DFT results

HSE run on zinc-blende Ge₀.₅Si₀.₅ (space group F-43m), interstitial nitrogen, ordered model, charge +1 (remark: rough, as its electronic state depends on the k-points) finished: on-site force constant of N along the softest direction = 3.1 eV/Å², on-site force constant of N along the intermediate principal axis = 23.6 eV/Å², on-site force constant of N along the stiffest direction = 31.4 eV/Å²